Calculated properties

Crystal & Symmetry & System & Theory & max. power factor/τ (T = 300 K) [×10¹⁰ W/(m K² s)] & max. power factor/τ (T = 600 K) [×10¹⁰ W/(m K² s)] & max. power factor/τ (T = 900 K) [×10¹⁰ W/(m K² s)] \\
\hline
CsAlO2 & Fd-3m & electrons & HSE06 + SOC & 11 & 41 & 67 \\